First-principles data

transition-state theory on RPBE with PBEsol's prefactor gives a Ti adatom on Hf(0001) (remark: the same calculation in r2SCAN+rVV10 missed its lab check on barriers; the slab's magnetism may be an artefact; only a scale, as the barrier is under 3 kT) a per-path rate constant for hopping in the lowest-barrier direction at 25 °C of 1.4e+11 s⁻¹, a per-path rate constant for hopping in the lowest-barrier direction at 100 °C of 2.4e+11 s⁻¹, a per-path rate constant for hopping in the lowest-barrier direction at 250 °C of 4.2e+11 s⁻¹ and a per-path rate constant for hopping in the lowest-barrier direction at 400 °C of 5.9e+11 s⁻¹.
LAK on r2SCAN geometries predicts that a Zn atom (bonded to 4 O; 2.44 Å from the defect) at interstitial H (charge -1; as a hydroxyl; nearest metals Zn at 2.4 Å, Zn at 2.4 Å, Ga at 2.5 Å, Zn at 2.9 Å and Zn at 3.1 Å) in amorphous Ga-Zn oxide (Ga:Zn = 1:2) (remark: such values missed their lab check; a learned potential made the glass; metals trap two of the electrons, and in HSE06 such forms are almost never as stable as charge +1; includes a lasting rearrangement of the glass) has a ⁶⁷Zn C_Q of 38.8 MHz.
ωB97M-V//ωB97X-D3(BJ) predicts that the gas-phase dissociative ionization e⁻ + Co(CO)2(NO)(SMe2) → Co(CO)(NO)(SMe2) + CO⁺ + 2 e⁻ (remark: not checked against measurements; spin-contaminated) has a thermochemical threshold at 0 K of 15.31 eV.
ωB97M-V/SMD//B3LYP-D4 predicts that the second transition state in the aqueous cleavage of the Si-O bond of Si(OSiH3)2(O⁻)-OSiH3 (a cluster model of SiO2 in an alkali) by HF (3 further explicit waters, etchant at 1 mol/L, associative path; at this point: Si-O breaks) has a bond order (Wiberg) of the Si–O linkage to the departing fragment of 0.17, a partial charge on the central Si from IAO population analysis of 1.95 e and a leaving O atom charge (IAO) of -1.03 e.
HSE06 hybrid DFT gives an In dangling bond (backed by two P and one O) with added OH near the interface of Al2O3 on In-terminated InP(001) (0.4 Å into InP from interface 1 (cation-terminated top (001) face of InP, in contact with Al$_2$O$_3$)) (remark: one site in one model; includes a wider rearrangement of the stack; the site was built around H, so may be tight; a lower structure may be missing; the passivant also bonds to other atoms; not checked against measurements) a binding energy of OH (positive for bound) referenced to the free OH radical, E$_F$ at the valence-band maximum of InP of 2.65 eV and an OH binding energy vs. the free radical, positive when bound, E$_F$ at InP mid-gap of 3.31 eV.
HSE06 hybrid DFT gives an O vacancy near the interface of SiO2 on the polar faces of Al0.25Ga0.75N (1.8 Å into the amorphous SiO2 from interface 2, the N face, (000-1), of Al0.25Ga0.75N against SiO2, at a site bonded to 1 Ga + 1 Si) (remark: one site in one model; the defect moves or rebonds away from this site; not converged with the cell's size; this method missed its lab check) a +2/0 CTL relative to the Al$_{0.25}$Ga$_{0.75}$N VBM of 2.19 eV, a trap level (+2/0) below E$_C$ of Al$_{0.25}$Ga$_{0.75}$N of 1.53 eV, a (+2/0) charge transition level above the VBM of amorphous SiO$_2$ of 3.05 eV and a thermodynamic transition level (+2/0), energy below the conduction band minimum of amorphous SiO$_2$ of 4.42 eV.
LAK on r2SCAN geometries predicts that an O atom (bonded to 2 Ga and 1 Zn; 2.35 Å from the defect) at interstitial H (charge -1; as H on metal; nearest metals Ga at 1.6 Å, Ga at 2.0 Å, Ga at 2.5 Å, Ga at 3.1 Å and Zn at 3.4 Å) in amorphous GaZnO_x (Ga/Zn = 2/1) (remark: such values missed their lab check; a learned potential made the glass; usually not the lowest form at this charge) has a ¹⁷O quadrupolar coupling constant C_Q of 4.91 MHz.
dielectric-dependent r2SCAN hybrid on r2SCAN geometries predicts that interstitial Ni at the P core of the perfect 60° dislocation in GaP (F-43m) (Burgers vector 1/2⟨110⟩, line along ⟨110⟩, glide plane (111), core structure: glide set, with a 5/7 ring and a single period, one defect per 15.4 Å of line) (remark: the same calculation in r2SCAN missed its lab check in Si) has a defect–dislocation binding energy for q = 0, positive for attraction of 1.39 eV.
optB88-vdW on rev-vdW-DF2 geometries predicts that an ordered monolayer of the alkene C10H20 (Si-H* + R-CH=CH2 → Si-CH2CH2R*, R = octyl) on H–Si(110) (one H on each surface Si) (remark: this kind of calculation missed its lab check) has a surface coverage giving the lowest energy per molecule, out of 3.19 and 4.79 of 4.79 molecules/nm².
rev-vdW-DF2//r2SCAN+rVV10 predicts that the removal of one surface atom as Ag(g) on initially bare Ag(111), after adsorbing 20.8 F per nm² (0.86 nm² cell) (remark: not checked against measurements; a rebuilt layer, which a real surface needn't reach; an upper bound) has an energy cost of removal at the easiest site found, with any ligands abstracted from the surface of 3.12 eV.
r2SCAN+rVV10 predicts that the band of the bend of OH bonded to Hf and two La (the 3rd highest in wavenumber of 4 such; one mode per cell) at the reacting site after the step O-HfCl3* + H2O → O-HfCl2(OH)* + HCl (earlier: HfCl4 binds at O-H and loses Cl as HCl) on hydroxylated h-La$_2$O$_3$(0001) (10.0 OH nm⁻²) (slab model with a cell area of 1.2 nm²) (remark: such values missed their lab check in r2SCAN+rVV10; one of several forms of this termination; the product may have lower forms; less sure, as it couples to atoms that were held) has a harmonic normal-mode frequency of 735 cm^-1 and a harmonic vibrational frequency upon H-to-D isotopic substitution of 537 cm^-1.
PBEsol on HSE06 geometries gives the boron–chlorine complex ($\mathrm{B_{C}}$–$\mathrm{Cl_{C}}$) in 4H-SiC (P6$_3$mc, hexagonal) (4H polytype, charge +1, spin 1/2, on the hexagonal site of C and the quasi-cubic site of C, about Cs symmetry, nucleus: Cl with 4 Si at 2.24 to 2.49 Å, part of the defect, 2.49 Å from the atom with the most spin) (remark: the isotropic part lacks core polarization; in a test radical the isotropic part was over 25% off the all-electron value) an isotropic hyperfine parameter A$_{iso}$ of chlorine-35 of 59.9 MHz and a b(³⁵Cl) (with A∥ = a + 2b) of 1.09 MHz.
transition-state theory with Eckart tunneling on PW6B95-D3(BJ)//ωB97X-D3(BJ) predicts that the gas-phase ligand exchange TiH3I + SiH4 → TiH4 + SiH3I (remark: not checked against measurements) has a log₁₀[k$_∞$(100 °C)/(cm³ molec⁻¹ s⁻¹)] of -27.0, a log₁₀[k$_∞$(200 °C)/(cm³ molec⁻¹ s⁻¹)] of -23.2, a log₁₀[k$_∞$(300 °C)/(cm³ molec⁻¹ s⁻¹)] of -20.8 and a log₁₀[k$_∞$(400 °C)/(cm³ molec⁻¹ s⁻¹)] of -19.1.
DFT (PBEsol) predicts that the band of the Si-O stretch of OH bonded to Si (mixed with the motion of the slab's own bonds; bend of OH bonded to Si; the higher in wavenumber of 2 such; 6 modes per cell) at the reacting site before the step O-MoOCl3* + NH3 → O-MoOCl2(NH2)* + HCl (earlier: MoOCl4 binds at O-H and loses Cl as HCl) on hydroxylated α-cristobalite SiO$_2$(101) (single silanols, 4.9 OH/nm²) (slab model with a cell area of 1.6 nm²) (remark: not checked against measurements; rough, from few k-points) has an in-plane IR intensity per cell (x + y) of 530 km/mol.
r2SCAN+rVV10 predicts that a zero-bias junction of FE Hf$_{0.5}$Zr$_{0.5}$O$_2$(001) (Pca2_1) with O-terminated RuO$_2$(100) on both sides (8 cation planes thick, ordered alloy, rutile RuO2 strained to fit the film, abrupt single-domain model, polarization counted from cubic fluorite, with 1/2 N added for each outermost cation at its top interface, polarized toward the top interface, at the interface that the polarization points toward) (remark: not checked against measurements; the film reconstructed here) has a maximum protrusion of film oxygen beyond the film's outermost cations of 1.26 Å.
DFT (PBEsol) predicts that O-deficient, Ba-doped monoclinic Hf$_{0.5}$Zr$_{0.5}$O$_2$ (P21/c), 3.12% of cation sites holding Ba and 1.56% of O sites empty for charge neutrality (coherent with the (001) plane of the polar phase at +3% biaxial strain, in its own most stable orientation, one SQS supercell (Zr$_{16}$Hf$_{15}$BaO$_{63}$)) (remark: not checked against measurements) has a film energy relative to the polar orthorhombic phase (Pca2_1) film of -96.4 meV per formula unit.
HSE06 ΔSCF on r2SCAN+rVV10 geometries predicts that a Cl atom (bonded to 3 Zn of the surface) of reacted SiCl4 (split into Cl3Si (on S and Zn) and Cl (on Zn)) on bare zinc-blende ZnS(110) (surface concentration Γ = 0.82 nm⁻²) (remark: not checked against measurements; other products may be lower) has a Cl 2p3/2 XPS chemical shift referenced to the Cl atom bonded to Si in the free SiCl$_4$ molecule of -2.03 eV.
HSE06 ΔSCF on r2SCAN+rVV10 geometries gives a Zn atom (bonded to 2 C, and to O and Al of the surface) of intact adsorbed ZnEt2 on bare amorphous Al2O3 (coverage 0.90 per nm²) (remark: not checked against measurements; one small patch, and a learned potential made the glass; at best metastable, as a reacted form is lower; a bond of the surface opens) a core-level shift ΔE$_B$ of Zn 2p3/2 referenced to Zn bonded to 2 C in isolated DEZ molecules of -0.85 eV.
CCSD(T)//ωB97X-D3(BJ) gives gaseous SiCl2(OtBu) (name: (tert-butoxo)dichlorosilicon) (remark: not checked against measurements) a vertical IE of 8.30 eV, an adiabatic ionisation energy of 6.92 eV, a VEA of 1.32 eV, an adiabatic electron affinity EA_ad of 2.45 eV and an anion vertical electron detachment energy (VEDE) of 3.43 eV.
LAK on r2SCAN geometries predicts that an O atom (bonded to 3 In and 1 Ga; 2.47 Å from the defect) at an O vacancy with one H 2.8 Å away (charge -1; as H on metal; the missing O was bonded to 3 In; the metals nearest to the vacant site are In at 1.6 Å, In at 1.8 Å, In at 2.3 Å, In at 3.2 Å and Ga at 3.6 Å) in amorphous In-Ga-Zn oxide (In:Ga:Zn = 3:1:1) (remark: such values missed their lab check; a learned potential made the glass; it may ionize in a larger cell; metals trap two of the electrons, and in HSE06 such forms are almost never as stable as charge +1) has a ¹⁷O quadrupolar coupling constant C_Q of -2.09 MHz.
r2SCAN with HSE06 band edges predicts that an interstitial argon atom ($\mathrm{Ar_{i}}$) in cubic MgZn$_3$Se$_4$ (P$\bar{4}$3m, cubic) (atomically ordered alloy) (remark: the carriers may be the host's own; a lower state may be missing; a further charge may be stable) has a lowest stable charge state q of 0.00 e.
ωB97M-V/SMD//B3LYP-D4 gives aqueous-phase Si–O bond breaking by HF in the Si(OH)$_3$-OC(O)CH$_3$ cluster modelling deposited SiO$_2$ (3 additional explicit H₂O, etchant at 1 mol L⁻¹, associative reaction path) (remark: this method missed its lab check) an electronic energy of the exit-channel complex relative to the separated-reactant asymptote of -79.2 kJ mol⁻¹.
r2SCAN meta-GGA predicts that polar orthorhombic (Pca21) HfO2 with S on 3.12% of the anion sites (stress-free, Hf32O62S2 cell, uniform polarization reversal through the tetragonal structure) (remark: the same calculation in r2SCAN+rVV10 missed its lab check; the tetragonal structure is distorted; real films switch at far lower fields) has an ideal coercive field from the steepest point of the switching energy profile, forward of 17.2 MV/cm and an intrinsic switching field from the maximum slope of the energy path, backward of 19.4 MV/cm.
r2SCAN meta-GGA predicts that an O vacancy near the interface of HfO2/SiO2 on Si(001) (model 2) (0.3 Å into the amorphous HfO2 from interface 3, the second interface of SiO2 with HfO2, at a site bonded to 3 Hf) (remark: one site in one model; a metastable level in HSE06; the same calculation in HSE06 missed its lab check) has a +1/0 CTL with respect to the VBM of Si of 0.47 eV.
DLPNO-CCSD(T)/CBS//B3LYP-D4 plus ωB97M-V/SMD solvation gives the aqueous reaction Si(NH$_2$)$_2$(OH)-NHSiH$_3$ + F⁻ (Si–N cleavage, SiN_x cluster model) (2 additional explicit H₂O, etchant at 1 mol L⁻¹, associative reaction path) (remark: this method missed its lab check; in ωB97M-V/SMD it lies below a neighboring minimum, so is no barrier from that side) a free energy of the third transition state (Si-N bond breaking with hydrogen transfer) with respect to the isolated reactants at 25 °C of 64.4 kJ mol⁻¹.
RPBE on rescaled r2SCAN geometries gives a freestanding (10$\bar{1}$1) thin film (t = 1.78 nm) of hexagonal Ti (P6$_3$/mmc, hexagonal) (16 atomic layers thick, both Ti surface layers 0.37 Å above the subsurface layer as cut, current in the [1$\bar{2}$10] direction at 300 K) (remark: not checked against measurements; functionals differ widely on its moments) a conductance per unit width in the ballistic limit (Fermi energy shifted by -0.2 eV) of 12.9 G₀/nm, a conductance per unit width in the ballistic limit (Fermi energy shifted by -0.1 eV) of 13.5 G₀/nm, a conductance per unit width in the ballistic limit (Fermi energy shifted by +0.1 eV) of 13.2 G₀/nm and a conductance per unit width in the ballistic limit (Fermi energy shifted by +0.2 eV) of 14.9 G₀/nm.
PBEsol (partly with r2SCAN force constants) + T-matrix and Boltzmann transport gives indium-site sodium ($\mathrm{Na_{In}}$) in bixbyite In$_2$O$_3$ (Ia$\bar{3}$, cubic) (indium site of C2 point symmetry, charge q = -2, scattering from mobile carriers omitted, [defect] = 1 × 10²⁶ m⁻³) (remark: the same calculation in r2SCAN missed its lab check on dopants that give free carriers; the defect's scattering is probably a little low; the change in the bonds probably reaches beyond the atoms calculated) a lattice thermal conductivity at room temperature with a boundary scattering length of 20 nm of 3.35 W m⁻¹ K⁻¹, a lattice thermal conductivity at room temperature with a boundary scattering length of 100 nm of 5.54 W m⁻¹ K⁻¹ and a lattice thermal conductivity at room temperature with a boundary scattering length of 1000 nm of 9.25 W m⁻¹ K⁻¹.
r2SCAN+rVV10 predicts that polar orthorhombic (Pca21) ZrO2 with Al on 6.25% of the cation sites and W on 3.12% of the cation sites (stress-free, one quasi-random Zr29Al2WO64 cell, uniform polarization reversal with oxygen crossing the cation planes, through Pbcm) (remark: not checked against measurements) has a ferroelectric switching barrier of 136.1 meV per formula unit, an energy of the switched state relative to the initial state, with the dopant sites unchanged of 7.2 meV per formula unit and a P$_{sp}$ (half the switching charge along c) of 80.2 μC/cm².
HSE06 hybrid DFT gives interstitial O near the Al$_2$O$_3$/Al$_{0.25}$Ga$_{0.75}$N(0001) interface (depth 3.8 Å in a-Al$_2$O$_3$ from interface 1 (Ga-face Al$_{0.25}$Ga$_{0.75}$N (0001) against Al$_2$O$_3$), coordinated by 2 Al and 1 O at q = 0, by 3 Al at q = -2) (remark: one site in one model; this method missed its lab check) a Hubbard U of the defect level, U_eff, with q = -1 as the middle charge state of -0.33 eV.
r2SCAN meta-GGA predicts that an O atom (bonded to 3 In and 1 Ga; 3.02 Å from the defect) at interstitial H (charge +1; as a hydroxyl; nearest metals In at 2.6 Å, Ga at 2.7 Å, In at 2.7 Å, In at 3.3 Å and In at 3.4 Å) in amorphous indium gallium zinc oxide with an atomic ratio of In:Ga:Zn = 10:1:1 (remark: such values missed their lab check; a learned potential made the glass; includes a lasting rearrangement of the glass) has a ¹⁷O quadrupolar coupling constant C_Q of -3.24 MHz and an EFG asymmetry parameter η of 0.69.
LAK on r2SCAN geometries gives a Ga atom (bonded to 4 O; 3.33 Å from the defect) at an O vacancy (charge +2; the missing O was bonded to 2 Ga and 1 Zn; nearest metals Ga at 2.1 Å, Zn at 2.6 Å, Zn at 3.0 Å, Ga at 3.3 Å and Zn at 3.4 Å) in amorphous GaZnO_x (Ga/Zn = 1/5) (remark: such values missed their lab check; a learned potential made the glass) a ⁷¹Ga quadrupolar coupling constant C_Q of 13.1 MHz.
r2SCAN on HSE06 geometries predicts that N on O's site next to Zr on Hf's site in monoclinic HfO2 (P21/c) (charge 0, spin 1/2, on the O site with 3 Hf at a mean 2.08 Å, about C1 symmetry, nucleus: O with 1 Zr at 2.04 Å and 2 Hf at 2.05 to 2.15 Å, 2.79 Å from the atom with the most spin) (remark: this charge is never the stable one; in a test radical the isotropic part was over 25% off the all-electron value) has a ¹⁷O hyperfine coupling (A$_{xx}$ + A$_{yy}$ + A$_{zz}$)/3 of -13.3 MHz and an anisotropic ¹⁷O hyperfine coupling constant b (A∥ = a + 2b) of -6.21 MHz.